Simulation summary

reaction AlH2(Cp)* → AlH2* + (Cp)* on Al/Cu-terminated η2-CuAl(001) (axes b < c < a) by rev-vdW-DF2 (remark: the saddle has no imaginary mode on a rigid slab) -> TS Al···C distance (bond cleavage) 2.21 angstrom, net charge on the adsorbate at the saddle point (Bader partitioning) -0.82 e, zero-point energy contribution to the forward activation barrier -0.05 eV